DFT results

Q: What does optPBE-vdW give for the (11-20) surface of Mg2Pd3Sn2 [R3m] (6.7 Å film) (remark: doubtful: it includes the strain energy of another functional's geometry)?
A: The surface formation energy is 0.96 J m-2.

Q: What does PBEsol give for CaAs2(001) [Pnma] (slab thickness = 15.5 Å)?
A: The surface formation energy is 0.75 J m-2.

Task: estimate the PBEsol result for La2AgGa2(100) [P4/mbm] (slab thickness = 14.2 Å).
Answer: surface formation energy 1.06 J m-2

Q: What does PET-OMat-S (machine-learned potential) give for the (001) surface of Pt6NiZn2 [Fmmm] (11.7 Å film)?
A: The surface formation energy is 1.66 J m-2.

Q: What does HSE06 give for Pt4CuAl3(100) [Fmmm] (slab thickness = 9.9 Å) (remark: doubtful: it includes the strain energy of another functional's geometry)?
A: The surface formation energy is 1.81 J m-2.

Q: What does PBEsol give for PtZn3(100) [Pmmn] (slab thickness = 6.5 Å)?
A: The surface formation energy is 1.17 J m-2.

Task: estimate the PBEsol result for YNi4As2(001) [P4_2/mnm] (slab thickness = 9.3 Å).
Answer: surface formation energy 1.79 J m-2

Q: What does PBEsol give for eta-AuSn4(001) [Ccce] (slab thickness = 6.5 Å)?
A: The surface formation energy is 0.58 J m-2.

Task: estimate the r²SCAN+D3(BJ)-ATM result for Si4C(101) [I4_1/amd] (slab thickness = 10.4 Å).
Answer: surface formation energy 1.33 J m-2

Q: What does PBEsol give for HfRhAl(001) [Pnma] (slab thickness = 11.2 Å)?
A: The surface formation energy is 2.09 J m-2.

Q: What does LDA give for the (110) surface of Bi2Pd [Fm-3m] (9.5 Å film) (remark: doubtful: it includes the strain energy of another functional's geometry)?
A: The surface formation energy is 0.82 J m-2.

Task: estimate the SG4 result for PtNi2CuAl4(110) [P4mm] (slab thickness = 10.3 Å) (remark: doubtful: it includes the strain energy of another functional's geometry).
Answer: surface formation energy 1.56 J m-2

Task: estimate the CHGNet 0.3.0 (machine-learned potential) result for alpha-B(10-11) [R-3m] (slab thickness = 12.0 Å).
Answer: surface formation energy 1.09 J m-2

Q: What does BEEF-vdW give for YCo4Sn2Ge4(100) [I-42m] (slab thickness = 9.8 Å) (remark: doubtful: it includes the strain energy of another functional's geometry)?
A: The surface formation energy is 1.35 J m-2.

Q: What does HSEsol give for Hf4RuZn3(110) [P4/mmm] (slab thickness = 11.5 Å) (remark: doubtful: it includes the strain energy of another functional's geometry)?
A: The surface formation energy is 2.12 J m-2.

Q: What does PET-MAD-S 1.6 (machine-learned potential) give for Ca3PtAl3Sn2(10-10) [P-62m] (slab thickness = 12.5 Å)?
A: The surface formation energy is 0.92 J m-2.

Task: estimate the HISS+SOC result for PbTe2(001) [Pnnm] (slab thickness = 7.1 Å) (remark: doubtful: it includes the strain energy of another functional's geometry).
Answer: surface formation energy 0.26 J m-2

Q: What does HSE06 give for SrRuGa(101) [P4/nmm] (slab thickness = 15.1 Å) (remark: doubtful: it includes the strain energy of another functional's geometry)?
A: The surface formation energy is 1.09 J m-2.

Q: What does HSE06 give for Y2PdAs2(10-10) [P6_3mc] (slab thickness = 11.0 Å) (remark: doubtful: it includes the strain energy of another functional's geometry)?
A: The surface formation energy is 1.59 J m-2.

Q: What does r²SCAN+SOC give for AcTlSe2(11-20) [R-3m] (slab thickness = 6.8 Å) (remark: doubtful: it includes the strain energy of another functional's geometry)?
A: The surface formation energy is 0.69 J m-2.

Task: estimate the PBEsol result for Ca2LuSbO6(11-20) [R-3] (slab thickness = 8.6 Å).
Answer: surface formation energy 1.26 J m-2

Q: What does HSE06 give for CsCdAs(100) [P4/nmm] (slab thickness = 11.5 Å)?
A: The surface formation energy is 0.35 J m-2.

Task: estimate the HSE06 result for CaZnSbH(11-20) [R3m] (slab thickness = 8.6 Å).
Answer: surface formation energy 0.49 J m-2

Q: What does HISS+SOC give for MgBeZnTe3(11-20) [P3m1] (slab thickness = 8.5 Å) (remark: doubtful: it includes the strain energy of another functional's geometry)?
A: The surface formation energy is 0.29 J m-2.

Task: estimate the HSE06 result for BiGaO3(001) [P2_1/c] (slab thickness = 3.8 Å).
Answer: surface formation energy 0.30 J m-2

Task: estimate the r2SCAN result for YCo2BGe(100) [I4mm] (slab thickness = 7.4 Å).
Answer: surface formation energy 2.12 J m-2

Q: What does PET-MAD-S 1.6 (machine-learned potential) give for the (110) surface of Ta2WAl [P4/mmm] (4.7 Å film)?
A: The surface formation energy is 2.41 J m-2.

Task: estimate the HSE06 result for the (110) surface of Fe2Ir [C2/m] (7.9 Å film) (remark: doubtful: it includes the strain energy of another functional's geometry).
Answer: surface formation energy 2.52 J m-2

Task: estimate the BLYP result for TaRh2Zn(100) [I4/mmm] (slab thickness = 8.1 Å) (remark: doubtful: it includes the strain energy of another functional's geometry).
Answer: surface formation energy 1.54 J m-2

Q: What does HSEsol give for FeZn2(001) [I4_1/amd] (slab thickness = 21.8 Å) (remark: doubtful: it includes the strain energy of another functional's geometry)?
A: The surface formation energy is 1.85 J m-2.

Q: What does PBEsol give for NbSn2(101) [I4/mcm] (slab thickness = 6.5 Å) (remark: doubtful: the cells may differ in a second way, such as a distortion that only some of them made, so their differences needn't come from the stated change)?
A: The surface formation energy is 1.22 J m-2.

Q: What does r²SCAN+rVV10+SOC give for In2AlAs3(110) [Cmc2_1] (slab thickness = 8.2 Å) (remark: doubtful: it includes the strain energy of another functional's geometry)?
A: The surface formation energy is 0.69 J m-2.